DFT results

ThCu$_{2}$ [P6/mmm, hexagonal]
functional: r2SCAN
net spin moment: 0.00 Bohr magnetons per atom

Hf3FeSi3 [C2/m]
functional: r2SCAN
largest atomic magnetic moment: 1.46 μB
μ$_{0M}$: 0.00 T
magnitude of the spin polarisation P at the Fermi energy: 0.00 %
energy of the lowest non-ferromagnetic order relative to the ferromagnetic state: -35 meV per magnetic atom